First-principles data

According to GGA-PBEsol, MgB2C2 (space group Pnnm) has an average volume per atom of 9 Å³/atom.

According to PET-OMAD-S (machine-learned potential), Ga5Al3Sb7As (space group Pm) has an average volume per atom of 28 Å³/atom.

At the PET-OMAD-S (machine-learned potential) level, GaAl2N3 (space group I4/mmm) (+1.6% biaxial strain in the (001) plane) shows an average volume per atom of 9 Å³/atom.

According to MACE-MPA-0 (machine-learned potential), Rh5Ni (space group P4/mmm) (at 4 GPa) has an average volume per atom of 14 Å³/atom.